| Crystal | Space group | Functional | Result |
|---|---|---|---|
| Sr(ClO₄)₂·4H₂O | P1̄, No. 2 | r2SCAN+rVV10 | electron mass within layers 0.59 m_e; electron density of states mass 0.56 m_e; effective density of conduction states at 300 K 1.1e+19 per cm³; distance to the next conduction band 1.17 eV; hole mass 22 m_e; hole mass within layers 18 m_e |
| Ba₆Au₅ | Immm, No. 71 | r²SCAN | interband ε2 (0.5 eV) 49; interband ε2 (0.75 eV) 28; interband ε2 (1 eV) 22; interband ε2 (1.25 eV) 12; interband ε2 (1.5 eV) 9.3; interband ε2 (2 eV) 5.3 |
| Y₂Ag₃Ga | Pmm2, No. 25 | r²SCAN | nearest neighbours (Ag–Ga) 2.62 Å; nearest neighbours (Ag–Ag) 2.73 Å; nearest neighbours (Y–Ag) 3.14 Å |
| Ag₂CuMgF₆ | P2₁/c, No. 14 | r2SCAN+U | mean Bader basin volume (Ag) 17.7 Å³; mean Bader basin volume (Cu) 8.4 Å³; mean Bader basin volume (Mg) 4.4 Å³; mean Bader basin volume (F) 12.1 Å³ |